Simulation summary

compound, symmetry, case, theory, result
ZnGaPS, R3m, -, "AMSET without the carriers' screening of phonons (r2SCAN's bands fitted to HSE06's, with spin-orbit coupling)", "AMSET-calculated hole mobility μh at 600 K 34 cm²/(V s); (S²σ)_max for hole doping (AMSET, T = 600 K) 17.0 μW/(cm K²); S (AMSET, p = 10¹⁹ cm⁻³, T = 600 K) 387 μV/K; p-type zT_max at 600 K for an assumed κ_lat 0.61; AMSET hole mobility along the second-best axis at 600 K 47 cm²/(V s); hole POP scattering rate at 600 K (undoped crystal) 90.1 per ps"
Ba3NbAs3O, Pnma, -, "AMSET without the carriers' screening of phonons (r2SCAN's bands fitted to HSE06's, with spin-orbit coupling)", "AMSET-calculated hole mobility μh at 600 K 5 cm²/(V s); (S²σ)_max for hole doping (AMSET, T = 600 K) 2.4 μW/(cm K²); S (AMSET, p = 10¹⁹ cm⁻³, T = 600 K) 378 μV/K; p-type zT_max at 600 K for an assumed κ_lat 0.14; AMSET hole mobility along the second-best axis at 600 K 6 cm²/(V s); hole POP scattering rate at 600 K (undoped crystal) 338.9 per ps"
Cu2InGaS4, I-42m, -, "AMSET without the carriers' screening of phonons (r2SCAN's bands fitted to HSE06's, with spin-orbit coupling)", "AMSET-calculated hole mobility μh at 600 K 17 cm²/(V s); (S²σ)_max for hole doping (AMSET, T = 600 K) 25.6 μW/(cm K²); S (AMSET, p = 10¹⁹ cm⁻³, T = 600 K) 483 μV/K; p-type zT_max at 600 K for an assumed κ_lat 0.84; AMSET hole mobility along the second-best axis at 600 K 17 cm²/(V s); hole POP scattering rate at 600 K (undoped crystal) 117.2 per ps"
CaBi4O9, P2/c, -, "AMSET without the carriers' screening of phonons (r2SCAN's bands fitted to HSE06's, with spin-orbit coupling)", "AMSET-calculated hole mobility μh at 600 K 1 cm²/(V s); (S²σ)_max for hole doping (AMSET, T = 600 K) 1.9 μW/(cm K²); S (AMSET, p = 10¹⁹ cm⁻³, T = 600 K) 510 μV/K; p-type zT_max at 600 K for an assumed κ_lat 0.11; AMSET hole mobility along the second-best axis at 600 K 1 cm²/(V s); hole POP scattering rate at 600 K (undoped crystal) 682.3 per ps"
Mg3HgTe4, I-42m, "temperature: 600, bands: hse06, carriers: holes, doping: 19", "AMSET without the carriers' screening of phonons (r2SCAN's bands fitted to HSE06's, with spin-orbit coupling)", "AMSET-calculated hole mobility μh at 600 K 9 cm²/(V s); AMSET hole mobility along the second-best axis at 600 K 9 cm²/(V s); fraction of hole scattering due to polar phonons in the pure crystal at 600 K 95 %; hole POP scattering rate at 600 K (undoped crystal) 218.7 per ps; μh (p = 10¹⁹ cm⁻³, 600 K, AMSET) 9 cm²/(V s); AMSET electrical conductivity at 600 K for a hole concentration of 10¹⁹ cm⁻³ 14 S/cm"
Ga4GeSb2Te, I-42m, "temperature: 600, bands: hse06, carriers: holes, doping: 19", "AMSET without the carriers' screening of phonons (r2SCAN's bands fitted to HSE06's, with spin-orbit coupling)", "AMSET-calculated hole mobility μh at 600 K 200 cm²/(V s); AMSET hole mobility along the second-best axis at 600 K 197 cm²/(V s); fraction of hole scattering due to polar phonons in the pure crystal at 600 K 80 %; hole POP scattering rate at 600 K (undoped crystal) 19.8 per ps; AMSET electrical conductivity at 600 K for a hole concentration of 10¹⁹ cm⁻³ 217 S/cm; S (AMSET, p = 10¹⁹ cm⁻³, T = 600 K) 320 μV/K"
Zn2VN3, Cmc21, -, "AMSET without the carriers' screening of phonons (r2SCAN's bands fitted to HSE06's, with spin-orbit coupling)", "AMSET-calculated hole mobility μh at 600 K 11 cm²/(V s); (S²σ)_max for hole doping (AMSET, T = 600 K) 9.2 μW/(cm K²); S (AMSET, p = 10¹⁹ cm⁻³, T = 600 K) 435 μV/K; p-type zT_max at 600 K for an assumed κ_lat 0.43; AMSET hole mobility along the second-best axis at 600 K 9 cm²/(V s); hole POP scattering rate at 600 K (undoped crystal) 118.4 per ps"
Pb2P2S6, P21/c, -, "AMSET without the carriers' screening of phonons (r2SCAN's bands fitted to HSE06's, with spin-orbit coupling)", "AMSET-calculated hole mobility μh at 600 K 1 cm²/(V s); (S²σ)_max for hole doping (AMSET, T = 600 K) 2.9 μW/(cm K²); S (AMSET, p = 10¹⁹ cm⁻³, T = 600 K) 506 μV/K; p-type zT_max at 600 K for an assumed κ_lat 0.17; AMSET hole mobility along the second-best axis at 600 K 1 cm²/(V s); hole POP scattering rate at 600 K (undoped crystal) 696.0 per ps"
CuBe2GaSe4, I-42m, -, "AMSET without the carriers' screening of phonons (r2SCAN's bands fitted to HSE06's, with spin-orbit coupling)", "AMSET-calculated hole mobility μh at 600 K 29 cm²/(V s); (S²σ)_max for hole doping (AMSET, T = 600 K) 14.9 μW/(cm K²); S (AMSET, p = 10¹⁹ cm⁻³, T = 600 K) 388 μV/K; p-type zT_max at 600 K for an assumed κ_lat 0.54; AMSET hole mobility along the second-best axis at 600 K 30 cm²/(V s); hole POP scattering rate at 600 K (undoped crystal) 82.3 per ps"
Bi2MgTe4, R-3m, -, "AMSET without the carriers' screening of phonons (r2SCAN's bands fitted to HSE06's, with spin-orbit coupling)", "AMSET-calculated hole mobility μh at 600 K 22 cm²/(V s); (S²σ)_max for hole doping (AMSET, T = 600 K) 5.7 μW/(cm K²); S (AMSET, p = 10¹⁹ cm⁻³, T = 600 K) 216 μV/K; p-type zT_max at 600 K for an assumed κ_lat 0.29; AMSET hole mobility along the second-best axis at 600 K 31 cm²/(V s); hole POP scattering rate at 600 K (undoped crystal) 148.4 per ps"
Ba4Bi2O, I4mm, -, "AMSET without the carriers' screening of phonons (r2SCAN's bands fitted to HSE06's, with spin-orbit coupling)", "AMSET-calculated hole mobility μh at 600 K 47 cm²/(V s); (S²σ)_max for hole doping (AMSET, T = 600 K) 4.2 μW/(cm K²); S (AMSET, p = 10¹⁹ cm⁻³, T = 600 K) 235 μV/K; p-type zT_max at 600 K for an assumed κ_lat 0.22; AMSET hole mobility along the second-best axis at 600 K 68 cm²/(V s); hole POP scattering rate at 600 K (undoped crystal) 165.0 per ps"
behierite (TaBO4), -, -, "AMSET without the carriers' screening of phonons (r2SCAN's bands fitted to HSE06's, with spin-orbit coupling)", "AMSET-calculated hole mobility μh at 600 K 4 cm²/(V s); (S²σ)_max for hole doping (AMSET, T = 600 K) 3.7 μW/(cm K²); S (AMSET, p = 10¹⁹ cm⁻³, T = 600 K) 455 μV/K; p-type zT_max at 600 K for an assumed κ_lat 0.20; AMSET hole mobility along the second-best axis at 600 K 5 cm²/(V s); hole POP scattering rate at 600 K (undoped crystal) 216.3 per ps"